With HSE, we obtain for CdGaSbSe (R3m) a V/N of 29.0 A^3/atom. With GGA-PBEsol, we obtain for AgIn<sub>2</sub>PSe<sub>2</sub> (I-4m2) a V/N of 26.7 A^3/atom.